{"compound": "HfRu2Sb", "space_group": "P4/mmm, tetragonal", "method": "PET-MAD-S 1.6 (machine-learned potential)", "single-crystal elastic constant C44 [GPa]": 65.72, "Hill-averaged Poisson ratio": 0.307, "longitudinal sound speed in the polycrystalline material [km/s]": 4.650, "transverse elastic wave velocity in the polycrystal [km/s]": 2.455, "elastic-constant Debye temperature T_D [K]": 320.1}
{"compound": "ordered Sr1.5Ca0.5Li", "space_group": "P4/mmm, tetragonal", "method": "SevenNet-0 (machine-learned potential)", "single-crystal elastic constant C44 [GPa]": 7.46, "Hill-averaged Poisson ratio": 0.276, "longitudinal sound speed in the polycrystalline material [km/s]": 3.016, "transverse elastic wave velocity in the polycrystal [km/s]": 1.677, "elastic-constant Debye temperature T_D [K]": 160.4}
{"compound": "MoNi5", "space_group": "P-62m, hexagonal", "method": "EAM (force field)", "single-crystal elastic constant C44 [GPa]": 36.05, "Hill-averaged Poisson ratio": 0.355, "longitudinal sound speed in the polycrystalline material [km/s]": 4.819, "transverse elastic wave velocity in the polycrystal [km/s]": 2.287, "elastic-constant Debye temperature T_D [K]": 338.2}
{"compound": "V2Mn3", "space_group": "I4/mmm", "method": "PET-OMat-S (machine-learned potential)", "single-crystal elastic constant C44 [GPa]": 90.70, "Hill-averaged Poisson ratio": 0.271, "longitudinal sound speed in the polycrystalline material [km/s]": 6.625, "transverse elastic wave velocity in the polycrystal [km/s]": 3.714, "elastic-constant Debye temperature T_D [K]": 542.0}
{"compound": "Sr2ScO4", "space_group": "I4/mmm, tetragonal", "method": "HSE06", "single-crystal elastic constant C44 [GPa]": 39.75, "Hill-averaged Poisson ratio": 0.291, "longitudinal sound speed in the polycrystalline material [km/s]": 6.343, "transverse elastic wave velocity in the polycrystal [km/s]": 3.445, "elastic-constant Debye temperature T_D [K]": 463.7}
{"compound": "Mg2BeZn3Te6", "space_group": "P3m1", "method": "PET-OMat-S (machine-learned potential)", "single-crystal elastic constant C44 [GPa]": 15.18, "Hill-averaged Poisson ratio": 0.306, "longitudinal sound speed in the polycrystalline material [km/s]": 3.669, "transverse elastic wave velocity in the polycrystal [km/s]": 1.940, "elastic-constant Debye temperature T_D [K]": 207.8}
{"compound": "La2ZnO2", "space_group": "I4/mmm", "method": "SevenNet-l3i5 (machine-learned potential)", "single-crystal elastic constant C44 [GPa]": 4.62, "Hill-averaged Poisson ratio": 0.388, "longitudinal sound speed in the polycrystalline material [km/s]": 3.155, "transverse elastic wave velocity in the polycrystal [km/s]": 1.348, "elastic-constant Debye temperature T_D [K]": 159.4}
{"compound": "Ca2AuAl7", "space_group": "P-4m2", "method": "GGA-PBEsol", "single-crystal elastic constant C44 [GPa]": 38.76, "Hill-averaged Poisson ratio": 0.269, "longitudinal sound speed in the polycrystalline material [km/s]": 5.475, "transverse elastic wave velocity in the polycrystal [km/s]": 3.079, "elastic-constant Debye temperature T_D [K]": 374.7}
{"compound": "MgTiCuZn", "space_group": "F-43m, cubic", "method": "HSE06", "single-crystal elastic constant C44 [GPa]": 83.07, "Hill-averaged Poisson ratio": 0.257, "longitudinal sound speed in the polycrystalline material [km/s]": 5.587, "transverse elastic wave velocity in the polycrystal [km/s]": 3.193, "elastic-constant Debye temperature T_D [K]": 425.3}
{"compound": "Ba2Mg2Bi2O", "space_group": "P63/mmc, hexagonal", "method": "PET-OMat-S (machine-learned potential)", "single-crystal elastic constant C44 [GPa]": 26.38, "Hill-averaged Poisson ratio": 0.259, "longitudinal sound speed in the polycrystalline material [km/s]": 3.213, "transverse elastic wave velocity in the polycrystal [km/s]": 1.832, "elastic-constant Debye temperature T_D [K]": 193.5}
{"compound": "CaLaAu2As2", "space_group": "P-3m1, trigonal", "method": "SevenNet-0 (machine-learned potential)", "single-crystal elastic constant C44 [GPa]": 15.08, "Hill-averaged Poisson ratio": 0.388, "longitudinal sound speed in the polycrystalline material [km/s]": 3.295, "transverse elastic wave velocity in the polycrystal [km/s]": 1.411, "elastic-constant Debye temperature T_D [K]": 165.8}
{"compound": "MgRhCuSn", "space_group": "F-43m, cubic", "method": "HSE06", "single-crystal elastic constant C44 [GPa]": 75.87, "Hill-averaged Poisson ratio": 0.355}
{"compound": "InGa3N3Sb", "space_group": "P3m1, trigonal", "method": "PET-MAD-S 1.6 (machine-learned potential)", "remark": "doubtful: the cell is unstable against strain in DFT", "single-crystal elastic constant C44 [GPa]": 8.68, "Hill-averaged Poisson ratio": 0.329}
{"compound": "Mg2NiAg", "space_group": "P4/mmm, tetragonal", "method": "SevenNet-0 (machine-learned potential)", "single-crystal elastic constant C44 [GPa]": 45.85, "Hill-averaged Poisson ratio": 0.350, "longitudinal sound speed in the polycrystalline material [km/s]": 4.794, "transverse elastic wave velocity in the polycrystal [km/s]": 2.301, "elastic-constant Debye temperature T_D [K]": 303.1}
{"compound": "BaTiNb2O8", "space_group": "P-3m1, trigonal", "method": "PET-OMAD-S (machine-learned potential)", "single-crystal elastic constant C44 [GPa]": 19.67, "Hill-averaged Poisson ratio": 0.339, "longitudinal sound speed in the polycrystalline material [km/s]": 5.015, "transverse elastic wave velocity in the polycrystal [km/s]": 2.478, "elastic-constant Debye temperature T_D [K]": 323.4}
{"compound": "Li2TaBiO6", "space_group": "R3, rhombohedral", "method": "MACE-MPA-0 (machine-learned potential)", "single-crystal elastic constant C44 [GPa]": 83.80, "Hill-averaged Poisson ratio": 0.218, "longitudinal sound speed in the polycrystalline material [km/s]": 5.287, "transverse elastic wave velocity in the polycrystal [km/s]": 3.173, "elastic-constant Debye temperature T_D [K]": 461.5}